r2SCAN+rVV10 run on a-Si3N4 with an areal density of 4.3 per nm² for NH2 and 4.3 per nm² for NH, bis(hexafluoroacetylacetonato)copper adsorbed, simulation cell cross-section 2.33 nm² (remark: a lower, reacted state exists; one patch of a glass that a learned potential made; the slab has a lower form) finished: minimum Cu(molecule)–N(surface) distance = 2.23 angstrom, minimum F(molecule)–H(surface) distance = 2.14 angstrom, net Bader charge of the adsorbed molecule = -0.19 e